At the r2SCAN+rVV10 level, a free-standing (111) film of 5 cation layers cut from cubic P-43m HfO2 (bare, held to its symmetry) (remark: not checked against measurements; keeps its phase only while its symmetry is held) shows a cation layer 1 effective coordination number (layers numbered from the higher-vacuum-level side) of 6.5, a cation layer 2 effective coordination number (layers numbered from the higher-vacuum-level side) of 7.4, a cation layer 3 effective coordination number (layers numbered from the higher-vacuum-level side) of 7.3, a cation layer 4 effective coordination number (layers numbered from the higher-vacuum-level side) of 7.4 and a cation layer 5 effective coordination number (layers numbered from the higher-vacuum-level side) of 6.6.
According to r2SCAN+rVV10, a vacuum-separated Hf0.5Zr0.5O2 (001) slab containing 4 cation planes and constructed from the non-centrosymmetric orthorhombic structure (space group Pca2_1) (polar c axis, alternating Hf and Zr planes, relaxed in-plane lattice parameters, as-cut areas used, clean surfaces labeled by the as-cut polarization) (remark: not checked against measurements; the film left that phase as it relaxed, and what it became depends on the search) has a cation layer 1 effective coordination number (layers numbered from the +P face) of 5.1, a cation layer 2 effective coordination number (layers numbered from the +P face) of 6.2, a cation layer 3 effective coordination number (layers numbered from the +P face) of 6.2 and a cation layer 4 effective coordination number (layers numbered from the +P face) of 5.1.